Crystal & Symmetry & System & Functional & Remark & Result \\
\hline
β-Si$_3$N$_4$ & - & oxygen–silicon defect pair (O$_\text{i}$–Si$_\text{N}$), charge -1, on the N site with 3 Si at 1.73 to 1.74 Å, atom: N with 3 Si at 1.68 to 1.81 Å, 2.5 Å from the defect & HSE06 ΔSCF on r2SCAN geometries & such values missed their lab check & ΔE$_B$(N 1s) relative to the same site in the perfect lattice -1.19 eV; N 1s core-level shift with respect to the site-averaged pristine bulk value -1.09 eV \\
InGaZnO4 & P2/m & Hg on Ga's site, with its cations ordered, net spin 0 μB at charge +1 and 1 μB at charge 0 & DD-r2SCAN & a lower electronic state was found; such values missed their lab check & Franck–Condon energy E$_{FC}$ in final charge state +1, from the ground-state geometry of initial charge state 0 0.75 eV; S$_{HR}$ in charge state +1, from the geometry of charge state 0 16; ħω_eff, charge state q = +1, along the +1/0 configuration coordinate 41 meV; Franck–Condon energy E$_{FC}$ in final charge state 0, from the ground-state geometry of initial charge state +1 0.88 eV; S$_{HR}$ in charge state 0, from the geometry of charge state +1 19; ħω_eff, charge state q = 0, along the +1/0 configuration coordinate 40 meV \\
a-SiO$_2$ (4.1 OH/nm²) & - & (cyclopentadienyl)trimethoxohafnium adsorbed on a full inhibitor layer of acetic acid (bound by AcOH + OH* → C2H3O2* + H2O; 3.4 per nm²), lateral cell area: 1.45 nm² & transition-state theory on optB88-vdW//r2SCAN+rVV10 & not checked against measurements; one patch of a glass that a learned potential made; the slab has a lower form; with estimated vibrations & log10 of the first-order rate constant for molecular desorption in s⁻¹ at 150 °C 11.7 \\
Si(110) surface with its remaining dangling bonds terminated by H & - & reaction SiH3* + H* → SiH2* + H2(g) (elimination from an adsorbed fragment; the group's H leaves with the other site's H) at two bonded surface atoms (Ge-SiH3 and Ge-H), 1.25 nm² slab cell & transition-state theory on RPBE//r2SCAN+rVV10 & not checked against measurements; may be too high, as the path was followed without spin & log₁₀ of the first-order rate constant for barrier crossing at 400 °C, in s⁻¹ -2.4; log₁₀ of the first-order rate constant for barrier crossing at 600 °C, in s⁻¹ 1.1; log₁₀ of the first-order rate constant for barrier crossing at 800 °C, in s⁻¹ 3.3; log₁₀ of the first-order rate constant for barrier crossing at 1000 °C, in s⁻¹ 4.8 \\
N_O defect in a-In-Zn-O (In/Zn = 1/1) & - & n-type limit (E$_F$ at the CBM), ½N$_2$ and ½O$_2$ reservoirs, O site with pre-defect bonds Zn–O 1.93, 1.95, 2.18 Å and In–O 2.05 Å & DFT-r2SCAN & a learned potential made the glass; not checked against measurements, and a related check on crystals missed; one site in one model; in a larger cell the conduction band may take its electrons & formation energy in charge state -1 4.51 eV \\
amorphous-state HfF$_4$ & - & reaction Hf* + 4 F* + PMe3(g) → Hf vacancy + HfF4(PMe3)(g) at a top Hf atom (originally bonded to 6 F), lateral cell area of 1.39 nm² & ωB97M-V//r2SCAN+rVV10 & not checked against measurements; one site of one small amorphous model & ΔE$_{overall}$ per atom removed 2.12 eV \\
4H-SiC & P63mc & vacancy of Si next to interstitial O, 4H polytype, charge -1, spin 1/2, on the hexagonal site of Si, about Cs symmetry & DFT-HSE06 & - & combined contribution of all carbon atoms to the net spin magnetisation 0.89 electrons; combined contribution of all oxygen atoms to the net spin magnetisation 0.05 electrons; combined contribution of all silicon atoms to the net spin magnetisation 0.06 electrons \\
amorphous WO$_3$ with an OH density of 4.1 nm⁻², as a model of native W oxide & - & reaction butanal → butanal* (bound by its C and its O), lateral cell area: 1.46 nm² & ωB97M-V//r2SCAN+rVV10 & not checked against measurements; one patch of a glass that a learned potential made & final-state energy with products adsorbed, relative to reactants at infinite separation -0.53 eV \\
zinc blende ZnO & - & stress-free & r2SCAN+rVV10 & not checked against measurements & energy above the wurtzite phase 17.4 meV per formula unit \\
the gas-phase dissociative ionization e⁻ + HC3N → NCCC + H⁺ + 2 e⁻ & - & parent molecule: cyanoacetylene & ωB97M-V//ωB97X-D3(BJ) & - & E$_{th}$ (thermochemical, 0 K) 19.37 eV \\
rock salt AlN with In on 4.17% of the cation sites & - & stress-free, one quasi-random Al46In2N48 cell & r2SCAN+rVV10 & not checked against measurements & lattice parameter a 4.068 Å \\
Mo(110)-(2×1) with 0.5 ML of O in threefold hollow sites & - & C atom (in C3H7Cl2Si; bonded to 3 H and C) of reacted Si(nPr)Cl3 (split into C3H7Cl2Si (on O) and Cl (on Mo)), coverage = 0.89/nm2 & PBEsol ΔSCF on r2SCAN+rVV10 geometries & its lab check passed, but had no case like this; other products may be lower & C 1s binding energy (referenced to the Fermi level, calibrated to one measured line) 284.49 eV \\
monoclinic HfO2 & P21/c & F on O's site next to N on O's site, charge -1, spin 1/2, on the O site with 4 Hf at a mean 2.20 Å and the O site with 3 Hf at a mean 2.08 Å, about C1 symmetry, nucleus: Hf with 7 O at 2.07 to 2.24 Å, 3.19 Å from the atom with the most spin & DFT-HSE06 & hardly checked against measurements for such a metal; the orbital term is left out, and may be large; the isotropic part lacks core polarization & isotropic hyperfine coupling constant of ¹⁷⁷Hf -19.0 MHz; axial hyperfine constant b of hafnium-177 with A∥ = a + 2b 6.29 MHz \\
Si(001)/SiO$_2$/Hf$_{0.5}$Zr$_{0.5}$O$_2$ stack & - & O atom (bonded to 1 Si at 1.61 Å and 1 Zr at 2.04 Å with an angle of 157°; 0.9 Å into the amorphous SiO2 from the SiO2/Hf0.5Zr0.5O2 interface nearest the channel's upper face) in a stack & PBEsol ΔSCF on HSE06 geometries & atoms' shifts narrowly missed their lab check; one small model of the interface & O 1s binding energy minus its mean inside the amorphous SiO$_2$ on the top side of the channel -1.15 eV; initial-state component of the O 1s binding-energy shift, referenced to the average peak position inside the a-SiO$_2$ on the channel's top surface -0.42 eV; final-state (FS) part of the oxygen 1s photoemission shift, measured from the average line inside the amorphous SiO$_2$ atop the channel -0.73 eV \\
InAs (F-43m) with Si on 3.7% of the In sites (6.6×10²⁰ cm⁻³) & - & periodic array of neutral dopants, at the undoped r2SCAN+rVV10 lattice, no spin-orbit coupling & DFT-r2SCAN & not checked against measurements; the sampled k-points may miss some valleys & E$_F$ − E$_C$ (undoped host with the same number of electrons in jellium) 1.343 eV \\
short-circuited SrRuO$_3$(001)/wurtzite Al$_{0.67}$Sc$_{0.33}$N(0001)/SrRuO$_3$(001) capacitor with RuO$_2$-terminated electrodes & - & 8 cation planes thick, ordered alloy with zigzag chains of the rarer cation, cubic perovskite SrRuO3 strained to fit the film, single domain, planes counted from the interface that the polarization points away from & r2SCAN+rVV10 & not checked against measurements; the electrode is strained by up to 6.2%; an electrode reconstructed; an interface reacted & DOS(E$_F$) of cation plane 7 0.0024 per eV per cation; DOS(E$_F$) of cation plane 8 0.016 per eV per cation \\
Mo2N & I41/amd & free-standing 0.59 nm diameter [001] nanowire, 18 atoms per repeat, as Mo12N6 & RPBE on rescaled r2SCAN geometries & this method missed its lab check on elements' work functions; counted from a Fermi level inside its gap & work function 3.56 eV \\
rutile TiO2 & - & (001) film strained 50% of the way to the lattice of RuO2, space group P42/mnm, the ideal rutile cell's axes a ≤ b, single domain at 0 K and fixed strain & DFT-PBEsol & the same calculation in r2SCAN+rVV10 missed its lab check; functionals disagree over twofold along one direction; undoped rutile TiO2 comes out much too soft & mean static relative permittivity 354; static relative permittivity along the film normal 560; a-axis static dielectric constant 249; static dielectric constant along b 249; static relative permittivity along the c axis 560 \\
NH$_2$/Pt(111) & - & simulation cell of 1.29 nm² in the surface plane & optB88-vdW//rev-vdW-DF2 & - & average formation energy per adsorbate with respect to NH$_3$ and H$_2$ gases, 0.8 adsorbates/nm² -0.14 eV; average formation energy per adsorbate with respect to NH$_3$ and H$_2$ gases, 3.1 adsorbates/nm² -0.04 eV; average formation energy per adsorbate with respect to NH$_3$ and H$_2$ gases, 4.7 adsorbates/nm² 0.07 eV; average formation energy per adsorbate with respect to NH$_3$ and H$_2$ gases, 6.2 adsorbates/nm² 0.15 eV; average formation energy per adsorbate with respect to NH$_3$ and H$_2$ gases, 9.3 adsorbates/nm² 0.25 eV; average formation energy per adsorbate with respect to NH$_3$ and H$_2$ gases, 10.9 adsorbates/nm² 0.31 eV \\
isolated neutral Mg–Cu diatomic system & - & lowest-energy state found, zero impact parameter, as a function of c.m. collision energy & scalar-relativistic MP2 & not checked against measurements & distance of closest approach at 1000 eV 0.4403 Å; distance of closest approach at 3000 eV 0.291 Å \\
elementary step CH$_3$CH* → CH$_3$* + CH* on Si-terminated PtSi(011) (b < a < c setting) & - & - & harmonic transition-state theory on RPBE//rev-vdW-DF2 & the surface itself rearranges & log10 of the site-normalized backward rate constant in s⁻¹ at unit coverages, 300 °C -7.3 \\
the first transition state in the aqueous cleavage of the Si-O bond of Si(OSiH3)2(OH)-OH (a cluster model of SiO2) by H3PO4 & - & 3 further explicit waters, etchant at 1 mol/L, associative path; at this point: Si-O forms & ωB97M-V/SMD//B3LYP-D4 & - & Si-O Wiberg bond order (bond to the leaving group) 0.67; IAO-derived charge of the silicon center 1.90 e; partial charge on the leaving oxygen from intrinsic atomic orbital analysis -0.84 e; WBI of the forming Si–O bond 0.22 \\
RuCl2(CO) adsorbed on Ru(0001) already carrying 4.9 I adatoms per square nanometre & - & 1.02 nm² cell & rev-vdW-DF2 & - & shortest bond from adsorbate Ru to surface Ru 2.86 Å; minimum bond length from adsorbed-species chlorine to surface ruthenium 2.40 Å; Ru–C bond length in the adsorbate 1.86 Å; C–O bond length in the adsorbate 1.16 Å; max. Ru-Cl bond length (adsorbate) 2.40 Å \\
isolated Mo adatom on strained Co(0001) (in-plane ε$_{xx}$ = ε$_{yy}$ = −3%) & - & - & RPBE & the same calculation in r2SCAN+rVV10 missed its lab check on metal adatoms & adatom binding energy relative to the free atom (negative = bound) -3.305 eV \\